{"compound": "CsKHg2Cd4Te7", "space_group": "Cmm2", "method": "HSE", "net magnetic moment μ [μB per atom]": 0.00}
{"compound": "TaOsAs", "space_group": "#62", "method": "r2SCAN+rVV10", "net magnetic moment μ [μB per atom]": 0.00}
{"compound": "Mo2FeAl4B2", "space_group": "#59", "method": "r²SCAN", "net magnetic moment μ [μB per atom]": 0.00}
{"compound": "TlGeTaO5", "space_group": "#62", "method": "r²SCAN", "net magnetic moment μ [μB per atom]": 0.00}
{"compound": "Ca2Ta2O7", "space_group": "#74", "method": "HSE", "net magnetic moment μ [μB per atom]": 0.00}
{"compound": "ZnAl4As4S", "space_group": "R3m", "method": "r²SCAN", "net magnetic moment μ [μB per atom]": 0.00}
{"compound": "MgNi3O6", "space_group": "#12", "method": "r²SCAN", "remark": "the magnetic order is undecided", "net magnetic moment μ [μB per atom]": 0.20}
{"compound": "Gd7ScMo6O30", "space_group": "#148", "method": "r2SCAN+U", "remark": "the magnetic order is undecided", "net magnetic moment μ [μB per atom]": 1.11}